HSE06+D3(BJ) predicts that a nanosheet of Ni₂SnTe₂ (P6₃/mmc, No. 194) (3L) has a workfunction of 5.17 eV.